Simulation summary

[rVV10] Cl6 Mg2 Mn1 (space group C2/m) (remark: without LO-TO splitting): highest-frequency Γ mode without LO–TO splitting = 326 cm^-1
[DFT (PBEsol)] CuPtF6 (space group R-3) (remark: without LO-TO splitting): highest-frequency Γ mode without LO–TO splitting = 557 cm^-1
[PET-OMat-S (machine-learned potential)] Br5 In2 K3 (space group I4/mmm) (remark: without LO-TO splitting): highest-frequency Γ mode without LO–TO splitting = 127 cm^-1
[PET-OMat-S (machine-learned potential)] Ca1 Ge2 La1 Ni4 (space group P6̄m2) (remark: without LO-TO splitting): highest-frequency Γ mode without LO–TO splitting = 256 cm^-1